Simulation summary

Within r²SCAN+rVV10 with HSE06 band edges, Mn on Al's site in In3AlAs4 in P-43m (an ordered alloy) (remark: not converged with the cell's size; spin-orbit coupling matters here, and is left out; less sure for a partly filled d or f shell; this method missed its lab check) is found to have an E(0/−1) - E_VBM of 0.20 eV and an E_CBM - E(0/−1) of 0.84 eV.